{"formula": "SnNpBr6", "sg": "C2/m", "xc": "r²SCAN+rVV10", "E_exf per unit area [meV/Å^2]": 12.1, "E_exfoliation [meV/atom]": 73, "monolayer ionization potential [eV]": 6.61}